DFT results

With r²SCAN+D4, we obtain for PBrF4 (space group Cmcm, No. 63) a lattice energy (E_latt) of 37.0 kJ mol⁻¹ and a non-dispersion-corrected lattice energy of 14.7 kJ mol⁻¹.